DFT results

Ag₂SnSe₂S (space group Cmc2₁, no. 36) by r2SCAN+rVV10, from the elastic constants → longitudinal sound speed of a polycrystal 3.34 km/s, shear sound speed of a polycrystal 1.41 km/s, Debye temperature from the elastic constants 158 K
ZnBeTe₂ (space group I-42d, no. 122) by r2SCAN, from the elastic constants → longitudinal sound speed of a polycrystal 4.27 km/s, shear sound speed of a polycrystal 2.47 km/s, Debye temperature from the elastic constants 275 K
Tl₂TiO₃ (space group Pnma, no. 62) by r2SCAN+U, from the elastic constants → longitudinal sound speed of a polycrystal 2.50 km/s, shear sound speed of a polycrystal 1.44 km/s, Debye temperature from the elastic constants 176 K
ScTeS (space group Cmcm) by r2SCAN+rVV10, from the elastic constants → longitudinal sound speed of a polycrystal 4.36 km/s, shear sound speed of a polycrystal 2.35 km/s, Debye temperature from the elastic constants 260 K
CsTlMnCl4 (space group P4/nmm) by r2SCAN+U+rVV10, from the elastic constants → longitudinal sound speed of a polycrystal 2.90 km/s, shear sound speed of a polycrystal 1.28 km/s, Debye temperature from the elastic constants 126 K
lime (CaO) by r2SCAN+rVV10, from the elastic constants → longitudinal sound speed of a polycrystal 8.25 km/s, shear sound speed of a polycrystal 4.96 km/s, Debye temperature from the elastic constants 684 K [experiment: longitudinal speed of sound = 8.211 km/s (rock salt, single crystal, 298 K, Hill average from single-crystal constants, ultrasonic pulse), transverse speed of sound = 4.928 km/s (rock salt, single crystal, 298 K, Hill average from single-crystal constants, ultrasonic pulse), Debye temperature = 654 K (lime, from elastic constants)]
MnFeAl (space group P63/mmc) by r2SCAN, from the elastic constants → longitudinal sound speed of a polycrystal 6.70 km/s, shear sound speed of a polycrystal 3.97 km/s, Debye temperature from the elastic constants 547 K
LaMnSbO₆ (space group P312, no. 149) by r2SCAN, from the elastic constants → longitudinal sound speed of a polycrystal 6.36 km/s, shear sound speed of a polycrystal 3.25 km/s, Debye temperature from the elastic constants 453 K
BaZnCl4 (space group Pbcn) by r2SCAN, from the elastic constants → longitudinal sound speed of a polycrystal 3.57 km/s, shear sound speed of a polycrystal 1.82 km/s, Debye temperature from the elastic constants 197 K
ZrGeO₄ (space group I4₁/a, no. 88) by r2SCAN, from the elastic constants → longitudinal sound speed of a polycrystal 7.71 km/s, shear sound speed of a polycrystal 4.03 km/s, Debye temperature from the elastic constants 609 K
MgZnTeSe (space group R3m, no. 160) by r2SCAN+rVV10, from the elastic constants → longitudinal sound speed of a polycrystal 4.14 km/s, shear sound speed of a polycrystal 2.10 km/s, Debye temperature from the elastic constants 230 K
Sr4Ti3O10 (space group I4/mmm) by r2SCAN, from the elastic constants → longitudinal sound speed of a polycrystal 7.62 km/s, shear sound speed of a polycrystal 4.42 km/s, Debye temperature from the elastic constants 627 K